Calculated properties

OH-terminated amorphous SiO2 (4.1 OH nm⁻²), band of the O-H stretch of hydrogen-bonded OH bonded to Si (one mode per cell) at the reacting site before the step O-H* + O-Hf(OMe)3* → (O)2Hf(OMe)2* + MeOH (earlier: Hf(OMe)4 monomer binds at O-H and loses OMe as MeOH), cell area 1.5 nm² / rev-vdW-DF2 (remark: one small patch, and a learned potential made the glass) / bond length averaged over the stretching bonds 1.001 Å